First-principles data

PET-OMAD-S (machine-learned potential) predicts that ordered Cd0.2Hg0.2Zn0.6Se (Cm) has a cell volume per atom of 24.7 Å3/atom.